Calculated properties

Within r²SCAN, $\mathrm{In_{Te}}^{0}$ (site 1 of 3) in ordered In$_{0.6}$Ga$_{0.4}$Te in #12 (supercell size: 30 atoms, reference: pure elements) is found to have a formation energy of 0.62 eV.

Within AM05, $\mathrm{Os_{Re}}$ (site 2 of 3) in cesium rhenium selenide (Cs$_4$Re$_6$Se$_{13}$) in #15 (1 of 12 replaced) (remark: doubtful: it includes the strain energy of another functional's geometry) is found to have an energy of substitution of 1.23 eV.